First-principles data

We ran r2SCAN ΔSCF on r2SCAN+rVV10 geometries on a surface Pt atom (bonded to 9 Pt, and to N of the adsorbate; 0.1 Å above the adsorbate-free surface's top heavy atom; one of 3 alike) beside adsorbed atomic N on adsorbate-free Pt (111) facet (coverage = 0.94/nm2) and found that its binding energy of the Pt 4f7/2 photoemission line (zero at the Fermi level, calibrated using one measured line) is 71.53 eV, its binding energy offset of the platinum 4f7/2 photoemission peak from the substrate's own peak is 0.47 eV, its initial-state component of the Pt 4f7/2 binding energy shift with respect to the substrate line is 0.20 eV and its screening component of the substrate-referenced platinum 4f7/2 binding-energy shift is 0.27 eV.